Computed values

PBEsol gives the (10-11) surface of Sm2O2S (space group P-3m1) (5.9 Å film) a magnetic moment of 2.0 μB per atom. LDA predicts that Co$_2$Ni$_3$Ru (space group P4/mmm) has a magnetic moment of 0.9 μB per atom. HSE06 gives Cr2SbTe6 (space group P-31m) (remark: not the ground state) a magnetic moment of 0.6 μB per atom. PBEsol gives the (100) surface of YMnNiGe2 (space group I-4m2) (6.0 Å film) a magnetic moment of 0.6 μB per atom. HISS gives CoNiCu$_2$ (11-20) (space group R3m) (5.0 Å film) a magnetic moment of 0.7 μB per atom. LDA predicts that Rh3Ni4 (space group I4/mmm) has a magnetic moment of 0.4 μB per atom. LDA gives the (110) surface of Zr2FeIn (space group P4/mmm) (6.7 Å film) (remark: doubtful) a magnetic moment of 0.0 μB per atom. LDA predicts that Co$_5$CuAl$_6$ (space group Cmmm) has a magnetic moment of 0.0 μB per atom. HSE06 predicts that a slab model of the (001) surface of Nb$_2$Co$_7$ (about 12 Å thick) has a magnetic moment of 1.2 μB per atom. r2SCAN gives CuAlF$_6$ (11-20) (space group R-3) (7.3 Å film) a magnetic moment of 0.1 μB per atom. MS-PBEl predicts that PrAgSb$_2$ (space group P4/nmm) has a magnetic moment of 0.5 μB per atom. LDA gives zircon-type ytterbium orthovanadate a magnetic moment of 0.2 μB per atom. r²SCAN+D3(BJ)-ATM predicts that Rb$_2$VF$_2$Cl$_4$ (space group C2/m) has a magnetic moment of 0.1 μB per atom. HSE06 gives Fe4NiAl5 (space group P4/mmm) a magnetic moment of 0.5 μB per atom. HSE06 predicts that Ba$_2$VSeS$_3$ (space group P2$_1$) has a magnetic moment of 0.1 μB per atom. LDA predicts that MnCoCdSi (space group P4mm) has a magnetic moment of 0.6 μB per atom.